First-principles data

Within r2SCAN+rVV10, Ba4CuInBi4 in Pnma is found to have a magnetization M of 0.00 μB/atom.